Computed values

Cs2 Mg2 Sn1 Te4 (C2/m) / r2SCAN+rVV10 / band centre from the valence band top (filled shells, Te 5s): -10.84 eV / electrons per atom (filled shells, Te 5p): 5.1 / band centre from the valence band top (filled shells, Te 5p): -2.22 eV
Bi1 Cu1 Pt1 Se3 (P212121) / r²SCAN / electron mass (along b): 0.27 m_e / electron mass (along a): 0.44 m_e / electron mass (along c): 0.47 m_e
PbAlF5 (I4/m) / r²SCAN / calculated least direct gap with spin-orbit coupling: 5.44 eV
C17H13CuN3O6 (C2) / r2SCAN+rVV10 / mean Bader basin volume (N): 11.1 Å³ / mean Bader basin volume (H): 5.1 Å³ / mean Bader basin volume (Cu): 10.3 Å³ / mean Bader basin volume (C): 9.4 Å³ / mean Bader basin volume (O): 16.6 Å³
As3 Sr2 Zn2 (C2/m) / r²SCAN / electron density of states mass: 0.50 m_e / effective density of conduction states at 300 K: 8.8e+18 per cm³ / distance to the next conduction band: 0.23 eV / hole mass: 0.42 m_e / hole density of states mass: 1.2 m_e / effective density of valence states at 300 K: 3.1e+19 per cm³
C12H16N2O4 (P-1) / HSE06 / calculated band gap: 2.59 eV
Ni9 O13 Zn2 (C2/m) / r2SCAN+U / mean Bader basin volume (Zn): 8.8 Å³ / mean Bader basin volume (Ni): 8.0 Å³ / mean Bader basin volume (O): 10.2 Å³
Cs1 Ga1 O8 Se2 (C2/m) / r²SCAN / electron density of states mass: 0.60 m_e / effective density of conduction states at 300 K: 1.2e+19 per cm³ / distance to the next conduction band: 1.29 eV / hole mass: 4.0 m_e / hole density of states mass: 5.9 m_e / effective density of valence states at 300 K: 3.6e+20 per cm³
Ag3 Ba1 (R-3m) / r²SCAN / nearest neighbours (Ag–Ag): 2.80 Å / nearest neighbours (Ba–Ag): 3.33 Å
F6 Mn1 Sn2 (P-3m1) / r2SCAN+U+rVV10 / effective density of valence states at 300 K: 1.9e+20 per cm³ / distance to the next valence band of its spin: 0.04 eV / distance to the valence top of the other spin: 0.79 eV
F4 Mg1 Sn1 (C2/c) / r2SCAN + spin-orbit coupling / valence spin splitting: 0.00 meV / valence spin splitting coefficient α: 0.00 eV Å / conduction spin splitting: 0.00 meV / conduction spin splitting coefficient α: 0.00 eV Å
Au1 Nb6 Ru1 (Pm-3) / r²SCAN / permittivity at 633 nm (ε1): -11 / permittivity at 633 nm (ε2): 37